SiSn in P4322, (001) surface, 7.4 Å film, hydrogen-capped
functional: MS-B86bl
E_vac − E_VBM: 5.30 eV